DFT (PBEsol) run on PbGe3Sn8S8Te2Se2 (Cm) finished: volume per atom = 25 A^3/atom
SOGGA run on Zr2Ti2VC5 (R-3m), silicon incorporated on the carbon sublattice (Si_C) (next to 3 Ti and 3 Zr), 1 in 20 finished: ΔE_sub = 2.7 eV
DFT (PBEsol) run on SrCaAg4Ge2S8 (P222) (remark: doubtful: the gap is so narrow that the bands may be inverted) finished: harmonic mean of the directional hole effective masses = 0.361 m₀
PET-OMat-S (machine-learned potential) run on helvine (Be3Mn4Si3O12S) (remark: not the ground state) finished: G_VRH = 44.25 GPa, Hill Young's modulus EH = 117.1 GPa, single-crystal elastic constant C11 = 159.1 GPa, single-crystal elastic constant C12 = 86.03 GPa, single-crystal elastic constant C44 = 50.29 GPa, Hill-averaged Poisson ratio = 0.323
rVV10 run on SnGe2Te3 (P3m1), sheet, 1 layer finished: energy of cleavage = 0.9 J/m²
DFT (PBEsol) run on Ti2Ir (I4/mmm) finished: Debye temperature from elastic constants = 421.1 K
revTPSS run on Ba3CaPd2O6 (C2) (remark: doubtful: it includes the strain energy of another functional's geometry) finished: energy relative to the composition-weighted average of Ba2PdO3 and Ca2PdO3 in their Immm forms = 25.62 meV atom⁻¹
DFT (PBEsol) run on Ta4CoSi (P4/mcc), neutral He interstitial, 24-atom cell, from the pure elements finished: ΔEf = 3.7 eV
hybrid DFT (HSE06) run on SiBiTe3, neutral silicon on the bismuth site (Si_Bi) in a sheet, 30-atom cell finished: calculated widest DOS gap near the Fermi level EF = 0.802 eV, maximum atom-resolved spin moment = 0.148 μB
EV93 run on HgZn3S3Te (P3m1), (11-20) facet, 8.0 Å film finished: conduction band minimum below the vacuum level = 3.5 eV
hybrid DFT (HSE06) run on Gd2O2Te (I4/mmm), (101) surface, 3.7 Å film finished: calculated energy gap = 2.4 eV
DFT (PBEsol) run on IrCoCuAl (F-43m) finished: density of states within about 0.2 eV of the Fermi energy = 1.044 states/eV per atom, mean Fermi speed = 2.736 10⁵ m/s, spin polarization near EF = -60.42 %, G_VRH = 78.52 GPa, Hill Young's modulus EH = 210.0 GPa, single-crystal elastic constant C11 = 256.0 GPa
DFT (r2SCAN) run on CaIrO3 (calcium iridate) (Cmcm), indium incorporated on the iridium sublattice (In_Ir), 1 in 6 finished: density of states within about 0.4 eV of the Fermi energy = 0.499 states/eV per atom
DFT (PBEsol) run on NbV7Pd (Imm2) finished: volume per atom = 14 A^3/atom
hybrid DFT (HSE06) run on Nb2VAu (P4/mmm), tantalum incorporated on the niobium sublattice (Ta_Nb), 6.25% Ta finished: density of states within about 0.4 eV of the Fermi energy = 0.709 states/eV per atom
TM run on CaYPt2 (Fm-3m), (110) facet, 7.3 Å film finished: WF = 3.3 eV